r²SCAN-D4//ωB97X-D3(BJ) run on gas-phase dissociative ionization e⁻ + Nb(vinyl)Cl4 → Nb(vinyl)Cl3 + Cl⁺ + 2 e⁻ (remark: not checked against measurements) finished: thermochemical threshold Eth(0 K) = 16.35 eV
B2GP-PLYP-D3(BJ)//ωB97X-D3(BJ) run on the gas-phase dissociative ionization e⁻ + BCl2(OtBu) → BCl2 + OtBu⁺ (rearranged) + 2 e⁻ (remark: not checked against measurements) finished: thermochemical threshold Eth(0 K) = 11.65 eV
ωB97M-V//ωB97X-D3(BJ) run on gas-phase dissociative ionization e⁻ + ZrCl3(acac) → ZrCl3⁺ + acac + 2 e⁻, acac: acetylacetonato (remark: not checked against measurements) finished: thermochemical threshold Eth(0 K) = 13.03 eV
ωB97M-V//ωB97X-D3(BJ) run on gas-phase dissociative electron attachment e⁻ + SnH3(NMe2) → SnH2(NMe2)⁻ + H (remark: not checked against measurements) finished: thermochemical threshold Eth(0 K) = 1.11 eV
B2GP-PLYP-D3(BJ)//ωB97X-D3(BJ) run on gas-phase ion-pair formation e⁻ + AlMe(hfac) → AlMe⁺ + hfac⁻ + e⁻, hfac: hexafluoroacetylacetonato (remark: not checked against measurements) finished: thermochemical threshold Eth(0 K) = 8.91 eV
ωB97M-V//ωB97X-D3(BJ) run on gas-phase dissociative electron attachment e⁻ + RhCp(C2Me2)(CO) → Rh(C2Me2)(CO) + Cp⁻, C2Me2: 2-butyne (remark: not checked against measurements) finished: thermochemical threshold Eth(0 K) = 1.58 eV
B2GP-PLYP-D3(BJ)//ωB97X-D3(BJ) run on the gas-phase dissociative ionization e⁻ + SiF3(hfac) → SiF3⁺ + hfac + 2 e⁻, hfac: hexafluoroacetylacetonato (remark: not checked against measurements) finished: thermochemical threshold Eth(0 K) = 13.86 eV
r²SCAN-D4//ωB97X-D3(BJ) run on reaction ZrCl2Br2(g) + e⁻ → ZrClBr2⁻(g) + Cl(g) (remark: not checked against measurements; a ground state's spin is unsure) finished: thermochemical threshold Eth(0 K) = 3.50 eV
ωB97M-V//ωB97X-D3(BJ) run on dissociative ionization of gas-phase Si(GeH3)F3 by electron impact to give Si(GeH3)F2⁺ + F + 2e⁻ (remark: not checked against measurements) finished: thermochemical threshold Eth(0 K) = 14.11 eV
CCSD(T)//ωB97X-D3(BJ) run on gas-phase dissociative ionization e⁻ + SiH2(vinyl) → SiH2⁺ + C2H3 + 2 e⁻ (remark: not checked against measurements) finished: thermochemical threshold Eth(0 K) = 12.26 eV
B2GP-PLYP-D3(BJ)//ωB97X-D3(BJ) run on the gas-phase dissociative ionization e⁻ + CClI → CI⁺ + Cl + 2 e⁻ (remark: this method's mean absolute error is over its lab check's limit) finished: thermochemical threshold Eth(0 K) = 11.79 eV
r²SCAN-D4//ωB97X-D3(BJ) run on the gas-phase dissociative electron attachment e⁻ + SiPhCl2 → SiPhCl⁻ + Cl (remark: not checked against measurements) finished: thermochemical threshold Eth(0 K) = 2.12 eV
ωB97M-V//ωB97X-D3(BJ) run on the gas-phase ion-pair formation e⁻ + EtCp → C5H4⁻ (SMILES [C]1C=CC=C1) + C2H5⁺ + e⁻, parent molecule: ethylcyclopentadienyl radical (remark: not checked against measurements) finished: thermochemical threshold Eth(0 K) = 10.74 eV
PBE0-D3(BJ)//ωB97X-D3(BJ) run on gas-phase dissociative ionization e⁻ + SiMe2(OMe)2 → SiMe(OMe)2⁺ + CH3 + 2 e⁻ (remark: not checked against measurements) finished: thermochemical threshold Eth(0 K) = 9.92 eV
ωB97M-V//ωB97X-D3(BJ) run on gas-phase dissociative electron attachment e⁻ + WO(NMe2) → W(NMe2) + O⁻ (remark: not checked against measurements) finished: thermochemical threshold Eth(0 K) = 5.67 eV
ωB97M-V//ωB97X-D3(BJ) run on gas-phase ion-pair formation e⁻ + TiCl3(OiPr) → TiCl3⁻ + OiPr⁺ (rearranged) + e⁻ (remark: not checked against measurements) finished: thermochemical threshold Eth(0 K) = 7.34 eV
B2GP-PLYP-D3(BJ)//ωB97X-D3(BJ) run on gas-phase dissociative ionization e⁻ + SiHMe(OEt) → SiMe(OEt) + H⁺ + 2 e⁻ (remark: not checked against measurements) finished: thermochemical threshold Eth(0 K) = 15.84 eV
B2GP-PLYP-D3(BJ)//ωB97X-D3(BJ) run on gas-phase dissociative ionization e⁻ + SiBr(OMe)3 → Si(OMe)3 + Br⁺ + 2 e⁻ (remark: not checked against measurements) finished: thermochemical threshold Eth(0 K) = 16.05 eV
PBE0-D3(BJ)//ωB97X-D3(BJ) run on the gas-phase ion-pair formation e⁻ + C3H8 → iPr⁺ + H⁻ + e⁻, parent molecule: propane (remark: not checked against measurements) finished: thermochemical threshold Eth(0 K) = 10.75 eV
ωB97M-V//ωB97X-D3(BJ) run on dissociative ionization of gas-phase RuOBr3 by electron impact to give RuBr3⁺ + O + 2e⁻ (remark: not checked against measurements; a ground state's spin is unsure) finished: thermochemical threshold Eth(0 K) = 13.28 eV
ωB97M-V//ωB97X-D3(BJ) run on electron-impact dissociative attachment of NbI2 gas forming NbI and I⁻ (remark: not checked against measurements) finished: thermochemical threshold Eth(0 K) = 0.45 eV
ωB97M-V//ωB97X-D3(BJ) run on Al(CF3) + H⁺ + 2e⁻ channel in the electron ionization of gas-phase AlH(CF3) (remark: not checked against measurements) finished: thermochemical threshold Eth(0 K) = 15.17 eV
ωB97M-V//ωB97X-D3(BJ) run on the gas-phase dissociative ionization e⁻ + AlMe(NH2) → Al(NH2)⁺ + CH3 + 2 e⁻ (remark: not checked against measurements) finished: thermochemical threshold Eth(0 K) = 10.01 eV
ωB97M-V//ωB97X-D3(BJ) run on electron-impact dissociative attachment of SeHCl gas forming SeH and Cl⁻ (remark: not checked against measurements) finished: thermochemical threshold Eth(0 K) = -1.09 eV